Ruddlesden-Popper Sr3Ti2O7, stress-free, space group I4/mmm, the ideal Ruddlesden-Popper cell's axes a ≤ b; r²SCAN+rVV10 (remark: not checked against measurements); mean bond angle at the anions that join octahedra: 178.6 degrees